Calculations on Mn4Ni7Cu2Ge3 (R3m) with r2SCAN meta-GGA yield a ρ_calc of 8.44 g/cc, a signed distance to the hull of all other phases (positive above) of 51 meV per atom, a cohesive energy Ec of 4.27 eV/atom and a DOS at the Fermi level of 0.64 per eV per atom. Calculations on HClO (I-4) with r2SCAN+D4 yield a ρ_calc of 1.41 g/cc. Calculations on Ta2ZnAl3 (P63/mmc) with r2SCAN meta-GGA yield a ρ_calc of 9.26 g/cc, a signed distance to the hull of all other phases (positive above) of 27 meV per atom, a cohesive energy Ec of 5.01 eV/atom and a DOS at the Fermi level of 0.30 per eV per atom. With r2SCAN meta-GGA, we obtain for SrBr2 (Pnma) a ρ_calc of 3.90 g/cc, a signed distance to the hull of all other phases (positive above) of -829 meV per atom and a cohesive energy Ec of 3.91 eV/atom. Experimentally, SrBr2 (P4/n) has a cohesive energy of 263.6 kcal/mol, or 3.81 eV per atom. Experimentally, SrBr2 (tetragonal, P4/n) has a density of 4.216 g/cm³ (298 K).